Q: What does HSE give for Li8N2Po (I41md)?
A: The calculated least direct gap is 2.75 eV, the calculated band gap with spin-orbit coupling is 2.44 eV and the calculated least direct gap with spin-orbit coupling is 2.44 eV.

Task: estimate the r²SCAN result for V₃Co₅ (Cmmm).
Answer: states at the Fermi level 0.86 per eV per atom

Q: What does r²SCAN give for Ra₂CaWO₆ (Fm-3m)?
A: The volume is 15.4 Å³/atom.

Q: What does r2SCAN+U give for Ni₄AmO₈ (C2/m)?
A: The energy of formation is -1.38 eV/atom.

Q: What does r2SCAN+rVV10 give for C₁₂H₂₄Br₂FeN₂₄O₆ (P-1)?
A: The mean Bader basin volume (Fe) is 8.0 Å³, the mean Bader basin volume (C) is 8.6 Å³, the mean Bader basin volume (O) is 17.4 Å³, the mean Bader basin volume (N) is 12.3 Å³, the mean Bader basin volume (H) is 3.6 Å³ and the mean Bader basin volume (Br) is 40.9 Å³.

Q: What does r²SCAN give for Sc₂Pd₄Au₃ (C2/m)?
A: The absorption of a small sphere in water (400 to 700 nm) is 13 μm²/μm³ and the absorption of a small sphere in water (700 to 1350 nm) is 5.9 μm²/μm³.

Task: estimate the r²SCAN result for LaMgPd2Ga2 (P-3m1).
Answer: volume 19.8 Å³/atom

Task: estimate the r²SCAN result for PtAg₁₄Au (Amm2).
Answer: plasma frequency 6.71 eV, rms Fermi velocity 10.5 ×10⁵ m/s, resistivity times mean free path 12.2 ×10⁻¹⁶ Ω m², lowest plasma frequency 6.32 eV, highest plasma frequency 7.39 eV and resistivity times mean free path along best axis 10.7 ×10⁻¹⁶ Ω m²